Compound & Symmetry & Case & Functional & Remark & Result \\
\hline
anatase titanium dioxide & - & N-on-O substitution complexed with a N-on-O substitution, spin-1/2 center with charge +1, near-Cs symmetry & PBEsol on HSE06 geometries & this charge is never the stable one & net spin on all the N atoms 0.55 electrons; net spin on all the O atoms 0.09 electrons; net spin on all the Ti atoms 0.36 electrons \\
beta-Si3N4 & P63/m & Pd on Si's site, charge -2, spin 1, about Cs symmetry & PBEsol on HSE06 geometries & - & net spin on all the N atoms 0.80 electrons; net spin on all the Pd atoms 1.09 electrons; net spin on all the Si atoms 0.11 electrons \\